First-principles data

r2SCAN meta-GGA predicts that CaIn3 (P63/mmc) has a D(E) averaged from about 0.4 eV below to about 0.4 eV above EF of 0.483 states/eV per atom. r2SCAN+SOC gives a neutral missing Ge atom in CaCo2SiGe (I4mm) (25 atoms/cell) a D(E) averaged from about 0.4 eV below to about 0.4 eV above EF of 0.588 states/eV per atom. DFT-LDA predicts that a Ge-on-As substitution in CuAsSe (Pnma) (1/8 substitution) has a D(E) averaged from about 0.4 eV below to about 0.4 eV above EF of 0.201 states/eV per atom. GGA-PBEsol gives Cd substituting for Pt in NbPt2 (Immm) (1 in 18) a D(E) averaged from about 0.4 eV below to about 0.4 eV above EF of 0.541 states/eV per atom. GGA-PBEsol gives a Pt-on-Ag substitution (next to 5 Ag and 7 Au) in Au7Ag5 (C2/m) (1/15 substitution) a D(E) averaged from about 0.4 eV below to about 0.4 eV above EF of 0.261 states/eV per atom. optB88-vdW gives Y4AsTe3 (Cmmm) a D(E) averaged from about 0.4 eV below to about 0.4 eV above EF of 0.464 states/eV per atom. HISS gives CaAgGe2 (Pnma) a D(E) averaged from about 0.4 eV below to about 0.4 eV above EF of 0.195 states/eV per atom. GGA-PBEsol gives Hf3Zr4VN8 (R-3m) a D(E) averaged from about 0.4 eV below to about 0.4 eV above EF of 0.332 states/eV per atom, a spin polarization P close to the Fermi level of 3.69 % and a maximum local spin moment of 1.260 μB. GGA-PBEsol predicts that Mn6Al11Tl (Amm2) (intermediate defect pair) (remark: not the ground state) has a D(E) averaged from about 0.4 eV below to about 0.4 eV above EF of 0.550 states/eV per atom, a spin polarization P close to the Fermi level of -32.42 %, a total spin magnetic moment of the cell of 20.56 μB, a maximum local spin moment of 2.012 μB and a pair association energy (negative favors association) of -0.133 eV. HSE06 hybrid DFT gives Ga substituting for Zn in Ti2Pt3Zn2 (R-3m) (1 in 8) a D(E) averaged from about 0.4 eV below to about 0.4 eV above EF of 0.404 states/eV per atom. SOGGA gives Au5Ag6Ga (C2/m) a D(E) averaged from about 0.4 eV below to about 0.4 eV above EF of 0.299 states/eV per atom. HSE06 hybrid DFT gives Ga substituting for Zn in Ca2Cu4ZnGe3 (P-4m2) (1 in 4) a D(E) averaged from about 0.4 eV below to about 0.4 eV above EF of 0.325 states/eV per atom. GGA-PBEsol gives Mo3N2 (C2/c) a D(E) averaged from about 0.4 eV below to about 0.4 eV above EF of 0.578 states/eV per atom. SCAN gives a P-on-Si substitution (site 2 of 6) in GeSi3C3Sn (P3m1) (dopant: P, 16.7%) a D(E) averaged from about 0.4 eV below to about 0.4 eV above EF of 0.135 states/eV per atom. rev-vdW-DF2 gives NbW3S3Se5 (Pm) a D(E) averaged from about 0.4 eV below to about 0.4 eV above EF of 0.266 states/eV per atom. r2SCAN+rVV10 gives Cu substituting for Pt in Mg6PtGa2 (P-62m) (25% Cu) a D(E) averaged from about 0.4 eV below to about 0.4 eV above EF of 0.321 states/eV per atom.